DFT results

pristine MgO (100) facet, surface Mg atom (bonded to H and 5 O; 0.1 Å above the adsorbate-free surface's top heavy atom; one of 3 alike) beside reacted trisilylamine (rearranged), adsorption density 0.71 nm⁻² / r²SCAN+rVV10 (remark: other products may be lower) / d_Mg-H: 2.00 Å / distance from Mg to its nearest bonded O neighbour: 2.05 Å / longest Mg–O bond: 2.20 Å